Computed values

[DFT-r2SCAN] TaCoIr (C2/m): average Bader volume per Ta atom = 12.4 Å^3, average Bader volume per Co atom = 11.9 Å^3, average Bader volume per Ir atom = 19.5 Å^3
[DFT-r2SCAN] AgF6LiTi (P-31c): average Bader volume per Li atom = 2.9 Å^3, average Bader volume per Ag atom = 19.9 Å^3, average Bader volume per Ti atom = 6.5 Å^3, average Bader volume per F atom = 14.8 Å^3
[DFT-r2SCAN] NiPd2S2 (Ibam): average Bader volume per Ni atom = 9.8 Å^3, average Bader volume per Pd atom = 15.2 Å^3, average Bader volume per S atom = 16.1 Å^3
[r2SCAN+U] CrLi2O8Tc3 (R3m): average Bader volume per Li atom = 3.0 Å^3, average Bader volume per Cr atom = 7.8 Å^3, average Bader volume per Tc atom = 10.4 Å^3, average Bader volume per O atom = 12.3 Å^3
[r2SCAN+U] F34Fe7Pb7 (P-1): average Bader volume per Pb atom = 20.8 Å^3, average Bader volume per Fe atom = 7.6 Å^3, average Bader volume per F atom = 14.1 Å^3
[r2SCAN+U] Cu2F8KSn (P-1): average Bader volume per K atom = 19.6 Å^3, average Bader volume per Cu atom = 12.7 Å^3, average Bader volume per Sn atom = 9.3 Å^3, average Bader volume per F atom = 15.3 Å^3
[DFT-r2SCAN] CoGdGe (Pnma): average Bader volume per Gd atom = 17.5 Å^3, average Bader volume per Co atom = 15.8 Å^3, average Bader volume per Ge atom = 21.5 Å^3
[r2SCAN+U] NaUI4Cl2 (C2): average Bader volume per Na atom = 10.7 Å^3, average Bader volume per U atom = 19.6 Å^3, average Bader volume per I atom = 52.1 Å^3, average Bader volume per Cl atom = 37.0 Å^3